Computed values

We ran r2SCAN-D4//rev-vdW-DF2 on solid Mo(C5H4tBu)2Br2 (molecular crystal, space group P21212, 2 formula units per primitive cell) (remark: the same calculation in rev-vdW-DF2 missed its lab check on differences between like compounds) and found that its static-lattice sublimation energy is 139.0 kJ mol⁻¹, its enthalpy change on sublimation at 298 K is 134.4 kJ mol⁻¹ and its dispersion component (D4) of the static energy of sublimation is 76.4 kJ mol⁻¹.
We ran HSE06 (partly with r2SCAN force constants) + T-matrix and Boltzmann transport on Au on Sn's site in rutile SnO2 in P42/mnm (charge +1, no free-carrier scattering, 1e20 defects/cm³) (remark: the same calculation in r2SCAN missed its lab check on dopants that give free carriers) and found that its average mass-only phonon-defect scattering rate at 1.5 THz is 0.45 ns⁻¹, its average mass-only phonon-defect scattering rate at 2 THz is 2.1 ns⁻¹, its average mass-only phonon-defect scattering rate at 3 THz is 29 ns⁻¹, its average mass-only phonon-defect scattering rate at 4 THz is 24 ns⁻¹, its average mass-only phonon-defect scattering rate at 6 THz is 17 ns⁻¹ and its average mass-only phonon-defect scattering rate at 8 THz is 13 ns⁻¹.
When a reaction intermediate along the gas-phase insertion pathway from RhCl3 and SiH2 to Rh(SiH2Cl)Cl2 (singlet state, after bond formation but before bond cleavage) is calculated with PW6B95-D3(BJ)//ωB97X-D3(BJ) (remark: not checked against measurements; a ground state's spin is unsure), the H − H(separated reactants) at 298 K is -408.4 kJ mol⁻¹.
We ran r2SCAN on polar orthorhombic (Pca21) Hf0.5Zr0.5O2 with Ti on 6.25% of the cation sites ((111) film at +1% biaxial strain, one quasi-random Hf15Zr15Ti2O64 cell, uniform polarization reversal with oxygen crossing the cation planes, through Pbcm) (remark: not checked against measurements) and found that its activation barrier for ferroelectric switching is 161.8 meV per formula unit, its E<sub>reversed</sub> − E<sub>initial</sub> (dopants fixed in place) is 2.6 meV per formula unit and its half of the polarisation reversal 2P_s along the c-axis is 73.3 μC/cm².
When a complex of a native C interstitial and a substitutional B impurity at the C site in 4H-carborundum (4H polytype, charge 0, spin 1/2, on the quasi-cubic site of C, about Cs symmetry, nucleus: Si with 3 C at 1.86 to 1.87 Å and 1 B at 1.87 Å, 2.88 Å from the atom with the most spin) is calculated with r2SCAN on HSE06 geometries (remark: this charge is never the stable one; the isotropic part lacks core polarization), the ²⁹Si isotropic hyperfine coupling constant is -134 MHz and the A<sub>dip</sub>(²⁹Si) (A∥ = A<sub>iso</sub> + 2A_dip) is -12.8 MHz.
We ran HSE06 + Boltzmann transport with a constant relaxation time on tetragonal Cu<sub>2</sub>Sn<sub>2</sub>Y in P4/nmm (r2SCAN structure) (remark: the same calculation in r2SCAN missed its lab check on Hall coefficients for a constant mean free path) and found that its weak-field ordinary Hall coefficient at 295 K with the magnetic field along the a axis is 0.951 ×10⁻¹⁰ m³/C, its ordinary weak-field Hall coefficient at 295 K with the field along the c axis (negative for electron-like carriers) is 1.25 ×10⁻¹⁰ m³/C and its ordinary Hall effect (OHE) coefficient averaged over orientations at 295 K (weak field, negative for electrons) is 1.05 ×10⁻¹⁰ m³/C.
We ran RPBE//rev-vdW-DF2 on Ni(PF<sub>3</sub>)<sub>3</sub> adsorbed on the Si-terminated NiSi<sub>2</sub>(111) surface (remark: the same calculation in rev-vdW-DF2 missed its lab check) and found that its ΔE<sub>form</sub> (ref. Ni(s), HF(g), PH<sub>3</sub>(g), H<sub>2</sub>(g)) is -3.79 eV.
We ran r2SCAN on tungsten impurity at the (11-23)[1-100] symmetric tilt boundary in hexagonal close-packed ruthenium (substituting for Ru 0.6 Å from the boundary plane, one solute atom per 0.83 nm²) (remark: this method missed its lab check) and found that its E<sub>seg</sub> relative to a substitutional site in bulk Ru (negative if bound) is -0.24 eV.
When a surface Ti atom (bonded to 5 N, and to O and Mo of the adsorbate; 0.1 Å above the adsorbate-free surface's top heavy atom) beside the adsorbed product of the step MoO2Cl2 → MoO2Cl* + Cl* on clean (100)-oriented TiN surface (coverage 0.86 per nm²) is calculated with r2SCAN ΔSCF on r2SCAN+rVV10 geometries (remark: its lab check passed, but had no case like this; the product may have lower forms), the ΔE<sub>B</sub>(Ti 2p3/2) relative to the substrate line is 0.12 eV, the ΔBE_initial(Ti 2p3/2) vs. substrate peak is -0.15 eV and the Ti 2p3/2 XPS shift due to final-state effects, measured from the substrate's own peak is 0.27 eV.
When a shorted capacitor of polar (Pca21) Hf0.5Zr0.5O2 (001) between W(110) electrodes (4 cation planes thick, ordered alloy, bcc W strained to fit the film, abrupt single-domain model, polarization counted from cubic fluorite, planes counted from the interface that the polarization points away from) is calculated with r2SCAN+rVV10 (remark: not checked against measurements), the plane-resolved DOS at E = E<sub>F</sub> in cation plane no. 1 is 0.095 per eV per cation, the plane-resolved DOS at E = E<sub>F</sub> in cation plane no. 2 is 0.0055 per eV per cation, the plane-resolved DOS at E = E<sub>F</sub> in cation plane no. 3 is 0.0089 per eV per cation and the plane-resolved DOS at E = E<sub>F</sub> in cation plane no. 4 is 0.22 per eV per cation.
We ran detailed balance with unit sticking on optB88-vdW//rev-vdW-DF2 on SiClF<sub>3</sub>* on mixed Ru/Si-terminated RuSi(110) (CsCl structure) (remark: the same calculation in rev-vdW-DF2 missed its lab check on binding energies) and found that its common logarithm of the desorption rate coefficient k<sub>des</sub> in s⁻¹ at 200 °C is 12.5, its common logarithm of the desorption rate coefficient k<sub>des</sub> in s⁻¹ at 300 °C is 12.9 and its common logarithm of the desorption rate coefficient k<sub>des</sub> in s⁻¹ at 400 °C is 13.2.
When the reaction HfF(OH)<sub>3</sub>(g) + e⁻ → HfF(OH)<sub>2</sub>(g) + OH⁺(g) + 2e⁻ is calculated with ωB97M-V//ωB97X-D3(BJ) (remark: not checked against measurements), the thermochemical threshold E<sub>th</sub>(0 K) is 18.69 eV.
When an O atom (bonded to 2 In, 1 Ga and 1 Zn; 3.70 Å from the defect) at an O vacancy holding one H (charge -1; as H on metal; the missing O was bonded to 1 In, 1 Ga and 2 Zn; nearest metals Ga at 1.7 Å, Zn at 1.9 Å, In at 2.4 Å, Zn at 2.5 Å and Ga at 3.5 Å) in a-InGaZnO<sub>4</sub> model prepared by cooling at 3 K/ps is calculated with r2SCAN (remark: not checked against measurements; a learned potential made the glass; it may ionize in a larger cell; metals trap two of the electrons, and in HSE06 such forms are almost never as stable as charge +1; without the cell's charged background, about 0.2 eV higher per unit of positive charge; with the core hole its sign may differ), the O 1s XPS binding energy shift (initial-state approximation) referenced to the mean of all O sites in the defect-free film is 0.65 eV and the initial-state ΔBE(O 1s) vs. the same atom without the defect is -0.04 eV.
We ran ωB97M-V/SMD//B3LYP-D4 with no outer waters and a literature proton hydration energy on the aqueous equilibrium [TeCl(OH)3(H2O)2] + Cl⁻ + H⁺ ⇌ [TeCl2(OH)2(H2O)] + 2 H2O (remark: not checked against measurements, and ωB97M-V/SMD's mean absolute error on binding constants is 8.1 log units) and found that its decadic logarithm of K<sub>eq</sub> at 25 °C is 4.8 and its standard molar Gibbs energy of reaction at 25 °C is -27.6 kJ mol⁻¹.
When monoclinic (P21/c) Hf0.5Zr0.5O2 with Al on 6.25% of the cation sites and compensating vacancies on 1.56% of the O sites (clamped to the polar phase's (111) plane at +2% biaxial strain, in its own lowest orientation, one quasi-random Hf15Zr15Al2O63 cell) is calculated with r2SCAN+rVV10 (remark: not checked against measurements), the direction-averaged clamped-strain static permittivity is 20.6, the static ε^S<sub>33</sub> in the film frame, long axis at ~55° and twofold axis at ~55° to the film normal, normal within the obtuse monoclinic angle is 19.6, the ε<sub>∞</sub> (mean) is 4.77, the lowest eigenvalue of the clamped static dielectric tensor is 17.0, the intermediate principal value of the clamped static dielectric tensor is 20.3 and the greatest principal value of the static relative permittivity tensor at zero strain change is 24.4.
When a substitutional N impurity at the O site in zircon-type ZrSiO<sub>4</sub> (charge 0, spin 1/2, about Cs symmetry, nucleus: O with 1 Si at 1.63 Å and 2 Zr at 2.13 to 2.29 Å, 2.83 Å from the atom with the most spin, mean of 2 alike) is calculated with HSE06 (remark: the sign means little, as η is near 1), the ¹⁷O quadrupole coupling constant is -2.67 MHz and the quadrupole asymmetry parameter is 0.98.
We ran scalar-relativistic MP2 on a neutral Y atom interacting with a neutral Bi atom in vacuum (lowest electronic state found, head-on collision, by centre-of-mass energy) (remark: not checked against measurements) and found that its internuclear separation at closest approach for E = 300 eV is 0.999 angstrom, its internuclear separation at closest approach for E = 1000 eV is 0.742 angstrom and its internuclear separation at closest approach for E = 3000 eV is 0.538 angstrom.
We ran r2SCAN+rVV10 on a C atom (in C4F5; bonded to 2 C and F; C-C 1.35 to 1.43 Å, C-F 1.36 Å) of reacted hexafluorobutadiene (split into C4F5 (on N) and F (on Si)) on a-Si<sub>3</sub>N<sub>4</sub> with 4.3 NH<sub>2</sub>/nm² and 4.3 NH/nm² (coverage 0.86 per nm²) (remark: one small patch, and a learned potential made the glass; the surface is metastable, as it has a lower form; other products may be lower) and found that its z coordinate relative to the highest non-hydrogen atom of the slab without adsorbate is 1.6 angstrom.
We ran r2SCAN+rVV10 + harmonic transition-state theory on rescaled rev-vdW-DF2 geometries and vibrations on inward migration of hydrogen at the Al/Rh-terminated (110) surface of RhAl (1.3 H atoms/nm², from its most stable site up to 2.15 Å deep to that 2.15 to 4.3 Å deep, no tunneling) (remark: not checked against measurements) and found that its log₁₀(k/s⁻¹) at 200 °C is 6.4, its log₁₀(k/s⁻¹) at 300 °C is 7.6 and its log₁₀(k/s⁻¹) at 400 °C is 8.4.
We ran r2SCAN on an In atom (bonded to 5 O; to 6 O without the defect; 3.58 Å from the defect) at interstitial H (charge +1; as a hydroxyl; nearest metals In at 2.5 Å, In at 2.6 Å, In at 2.8 Å, In at 2.9 Å and In at 2.9 Å) in In-Ga-O in the amorphous phase (In:Ga at. ratio 3:1) (remark: such values missed their lab check, which had only other elements; a learned potential made the glass) and found that its ¹¹⁵In nuclear quadrupole coupling constant (C_Q) is -155 MHz and its η (EFG) is 0.63.
When a substitutional Cu impurity at the Si site in low quartz (silicon dioxide) (net spin 3 μB at charge 0 and 2 μB at charge -1) is calculated with HSE06 (remark: from an extrapolated curve; such barriers missed their lab check, and real ones can be far lower), the E<sub>b</sub>,p (classical, CC diagram, q = -1 before capture) is 0.43 eV.
We ran PBEsol at r2SCAN's lattice on a complex of H in an interstitial position and a substitutional Al impurity at the Hf site in baddeleyite-type hafnium dioxide (charge -2, C1 symmetry, local vibrational mode: the 2nd highest of 3) and found that its vibrational frequency in the harmonic approximation is 1281 cm-1.
When a shorted capacitor of tetragonal (P4mm) KNbO3 (001) between Ru-ended RuAl(001) electrodes (17 cation planes thick, ending in KO, CsCl-type RuAl strained to fit the film, abrupt single-domain model, planes counted from the interface that the polarization points away from) is calculated with r2SCAN+rVV10 (remark: not checked against measurements; the electrode is strained by up to 5.8%), the mean Bader charge per cation in cation plane 7 is 0.83 e, the mean Bader charge per cation in cation plane 8 is 2.86 e, the mean Bader charge per cation in cation plane 9 is 0.83 e, the mean Bader charge per cation in cation plane 10 is 2.85 e, the mean Bader charge per cation in cation plane 11 is 0.83 e and the mean Bader charge per cation in cation plane 12 is 2.85 e.
We ran r2SCAN+rVV10 on anatase-type TiO<sub>2</sub> with Ti-site co-doping by 1 Y and 1 Sb per 8 formula units (lowest arrangement found, stress-free, space group P1) (remark: not checked against measurements) and found that its shortest crystallographic axis length is 3.785 angstrom, its intermediate lattice parameter is 3.840 angstrom, its lattice constant along the longest crystallographic axis is 10.113 angstrom, its cell volume divided by the number of formula units is 36.76 Å³ and its largest atomic shift from an ideal position is 0.59 angstrom.